DFT results

1. Sr3GeO5 (space group P4/ncc), chlorine-for-oxygen substitution, Wyckoff position 4c at (0.25, 0.25, 0.29), growth conditions giving the defect its lowest formation energy: r2SCAN with HSE06 band edges (remark: further charges may be stable) defect formation energy ΔHD,q (q = +1, EF = EV) -2.50 eV
2. zinc blende AlAs, (100) slab, top layer a half layer of Al, then As: DFT (r2SCAN) depth of empty surface states below the conduction band minimum 0.58 eV, directionally averaged tensile surface stress -0.1 N/m
3. monoclinic ZrO2 (space group P2_1/c), oxygen interstitial: hybrid DFT (HSE06) (remark: further charges may be stable) (2+/0) defect level above the top of the valence band 0.94 eV, (2+/0) defect level below the bottom of the conduction band 4.27 eV, (0/2−) defect level above the top of the valence band 2.51 eV, (0/2−) defect level below the bottom of the conduction band 2.69 eV
4. wurtzite CuH, (10-10) slab, top layer CuH, then CuH, from the bulk band edges: hybrid DFT (HSE06) electron affinity (EA) 3.54 eV
5. La3GaO6 (space group Cmc2_1), chromium-for-gallium substitution, at the allowed chemical potentials that minimize its formation energy: r2SCAN with HSE06 band edges formation energy with the Fermi level at midgap 0.61 eV
6. Na2PtSe2 (space group Cmc21), (010) surface, ending in Se over Na, from the bulk band edges: hybrid DFT (HSE06) ionization potential 5.30 eV
7. SrZnBi2 (space group I4/mmm), (103) slab, top layer a half layer of Bi, then Sr: r2SCAN+rVV10 work function φ 3.31 eV
8. PKU-5 (Al4B6O15), B vacancy, site 9b at 0.18 0.04 0.31: r2SCAN with HSE06 band edges (2+/+) defect level above the top of the valence band 0.42 eV, (2+/+) defect level below the bottom of the conduction band 7.34 eV, (+/0) defect level above the top of the valence band 2.21 eV, (+/0) defect level below the bottom of the conduction band 5.55 eV, (0/−) defect level above the top of the valence band 2.52 eV, (0/−) defect level below the bottom of the conduction band 5.24 eV